Calculations on SrPbBr4 (C2/m) with r2SCAN shifted to the HSE06 gap + SOC yield a refractive index in the long-wavelength limit of 1.99, an electronic contribution to the dielectric constant of 3.98, an index of refraction at 589 nm of 2.08, a double refraction at long wavelengths of 0.089, a birefringence at 589 nm of 0.107 and a constringence of 14. With r2SCAN shifted to the HSE06 gap, we obtain for Au1 S3 Sn1 Y1 (Cmcm) a refractive index in the long-wavelength limit of 3.06, an electronic contribution to the dielectric constant of 9.35, an index of refraction at 589 nm of 3.93, a double refraction at long wavelengths of 0.162, a birefringence at 589 nm of 0.502 and an absorption threshold for vertical transitions at α = 1 μm⁻¹ of 2.03 eV. With r2SCAN+rVV10 shifted to the HSE06 gap, we obtain for SbPO4 (P21/m) a refractive index in the long-wavelength limit of 1.86, an electronic contribution to the dielectric constant of 3.45, an index of refraction at 589 nm of 1.89, a double refraction at long wavelengths of 0.108, a birefringence at 589 nm of 0.119 and a constringence of 38. Calculations on C6H4N2O4 (P21/c) with r2SCAN+rVV10 shifted to the HSE06 gap yield a refractive index in the long-wavelength limit of 1.86, an electronic contribution to the dielectric constant of 3.48, an index of refraction at 589 nm of 1.95, a double refraction at long wavelengths of 0.306, a birefringence at 589 nm of 0.318 and a constringence of 13. With r2SCAN+U shifted to the HSE06 gap, we obtain for Co1 O13 Te6 (P-1) a refractive index in the long-wavelength limit of 2.20, an electronic contribution to the dielectric constant of 4.86, an index of refraction at 589 nm of 2.29, a double refraction at long wavelengths of 0.080, a birefringence at 589 nm of 0.099 and a constringence of 20. Calculations on C2 Li2 (Immm) with r2SCAN shifted to the HSE06 gap yield a refractive index in the long-wavelength limit of 1.83, an electronic contribution to the dielectric constant of 3.34, an index of refraction at 589 nm of 1.87, a double refraction at long wavelengths of 0.342, a birefringence at 589 nm of 0.382 and a constringence of 26. With r2SCAN shifted to the HSE06 gap, we obtain for B1 O12 S3 Y1 (C2/c) a refractive index in the long-wavelength limit of 1.61, an electronic contribution to the dielectric constant of 2.59, an index of refraction at 589 nm of 1.62, a double refraction at long wavelengths of 0.025, a birefringence at 589 nm of 0.027 and a constringence of 80. Calculations on P1 Pd1 Rb1 Se4 (I4/mcm) with r2SCAN+rVV10 shifted to the HSE06 gap yield a refractive index in the long-wavelength limit of 2.27, an electronic contribution to the dielectric constant of 5.14, an index of refraction at 589 nm of 2.46, a double refraction at long wavelengths of 0.505, a birefringence at 589 nm of 0.699 and an absorption threshold for vertical transitions at α = 1 μm⁻¹ of 2.83 eV.